First-principles data

Crystal  Space group  Functional  Result
Ho2V4Rh  Cmcm  DFT-PBE  lattice constant a 4.253 Å; lattice constant b 25.88 Å; lattice constant c 4.594 Å
ZrMoS5  I4mm  DFT-PBE  volume 36 Å³/atom
PrCrSe3  Pm-3m  DFT-PBEsol  magnetic moment 0.0 μB/atom
CdHgSSe  R3m  DFT-PBEsol  lattice constant a 4.237 Å; lattice constant c 20.72 Å; density 6.556 g/cm³; mean distance to the nearest neighbour 2.561 Å; shortest distance from Se to its first shell of neighbours 2.618 Å; longest distance from Se to its first shell of neighbours 2.659 Å